DD-r2SCANH run on C₆H₂Cl₂O₄ in #14 finished: calculated minimum direct band gap = 3.387 eV
HSE06 run on ordered Cd₀.₂Hg₀.₄Zn₀.₄S in #20, in the MgHg₂Zn₂S₅ lattice finished: calculated minimum direct band gap = 1.557 eV
evGW0@r2SCAN run on Pb2Hg2SeTe3 in P-4m2 finished: calculated minimum direct band gap = 1.319 eV
r²SCAN run on ordered Sn₀.₈Ge₀.₂Te in #139, +3% [001] uniaxial strain finished: calculated minimum direct band gap = 0.202 eV